Calculated properties

* zinc-blende SiGe (F-43m), B on Si's site next to interstitial F, an ordered alloy, charge -1, spin 1/2, about C3v symmetry, nucleus: F with 1 B at 1.43 Å, part of the defect, 2.2 Å from the atom with the most spin: DD-PBE0 on HSE06 geometries (remark: this charge is never the stable one; probably depends on the cell's size) isotropic ¹⁹F hyperfine coupling a 350 MHz, axial ¹⁹F hyperfine coupling b (A∥ = a + 2b) 16.5 MHz, net spin on the atom (in its Voronoi cell) 0.031 electrons
* sinoite (Si2N2O), F–F complex (F_O–F_O), charge -1, spin 1/2, about Cs symmetry, nucleus: F with 2 Si at 1.89 to 1.92 Å, part of the defect, 1.89 Å from the atom with the most spin: DD-PBE0 on HSE06 geometries (remark: this charge is never the stable one) isotropic ¹⁹F hyperfine coupling a 466 MHz, axial ¹⁹F hyperfine coupling b (A∥ = a + 2b) 156 MHz, net spin on the atom (in its Voronoi cell) 0.091 electrons
* ferroelectric orthorhombic HfO2, La–F complex (La_Hf–F_O), charge +1, spin 1/2, on the O site with 3 Hf at a mean 2.10 Å, about C1 symmetry, nucleus: F with 2 Hf at 2.11 to 2.18 Å and 1 La at 2.46 Å, part of the defect, 3.41 Å from the atom with the most spin: r²SCAN on HSE06 geometries (remark: a lower, rearranged state exists; the electron may be partly the host's own; in a test radical the isotropic part was over 25% off the all-electron value) isotropic ¹⁹F hyperfine coupling a 0.34 MHz, axial ¹⁹F hyperfine coupling b (A∥ = a + 2b) 1.25 MHz
* MgO, H–F complex (H_i–F_O), charge +1, spin 1/2, about C3v symmetry, nucleus: F with 1 H at 1.98 Å and 3 Mg at 2.05 Å, part of the defect, 1.98 Å from the atom with the most spin: PBEsol on HSE06 geometries (remark: this charge is never the stable one; in a test radical the isotropic part was over 25% off the all-electron value) isotropic ¹⁹F hyperfine coupling a 559 MHz, axial ¹⁹F hyperfine coupling b (A∥ = a + 2b) 94.2 MHz
* HfSiO4 (I41/amd), F on O's site next to interstitial H, charge -1, spin 1/2, about C1 symmetry, nucleus: F with 1 Si at 1.98 Å, 1 H at 2.03 Å and 2 Hf at 2.25 to 2.26 Å, part of the defect, 2.26 Å from the atom with the most spin: r²SCAN on HSE06 geometries (remark: this charge is never the stable one; in a test radical the isotropic part was over 25% off the all-electron value) isotropic ¹⁹F hyperfine coupling a 20.4 MHz, axial ¹⁹F hyperfine coupling b (A∥ = a + 2b) 21.8 MHz
* α-Al2O3 (No. 167), Ge–F complex (Ge_Al–F_O), charge +1, spin 1/2, about C1 symmetry, nucleus: F with 3 Al at 1.82 to 2.12 Å, part of the defect, 2.3 Å from the atom with the most spin: DD-PBE0 on HSE06 geometries (remark: this charge is never the stable one) isotropic ¹⁹F hyperfine coupling a 904 MHz, axial ¹⁹F hyperfine coupling b (A∥ = a + 2b) 109 MHz, net spin on the atom (in its Voronoi cell) 0.095 electrons
* monoclinic ZrO2 (No. 14), F–Cl complex (F_i–Cl_O), charge +1, spin 1/2, on the O site with 3 Zr at a mean 2.09 Å, about C1 symmetry, nucleus: F with 3 Zr at 2.19 to 2.50 Å, 1 O at 2.40 Å and 1 Cl at 2.49 Å, part of the defect, 3.96 Å from the atom with the most spin: DD-PBE0 on HSE06 geometries (remark: this charge is never the stable one) isotropic ¹⁹F hyperfine coupling a 7.29 MHz, axial ¹⁹F hyperfine coupling b (A∥ = a + 2b) 12.5 MHz, net spin on the atom (in its Voronoi cell) 0.007 electrons
* α-quartz GeO2, vacancy–F complex (Va_Ge–F_O), charge 0, spin 1/2, about C1 symmetry, nucleus: F with 1 Ge at 1.71 Å, part of the defect, 2.91 Å from the atom with the most spin: DD-PBE0 on HSE06 geometries isotropic ¹⁹F hyperfine coupling a -1.04 MHz, axial ¹⁹F hyperfine coupling b (A∥ = a + 2b) 2.89 MHz, net spin on the atom (in its Voronoi cell) 0.000 electrons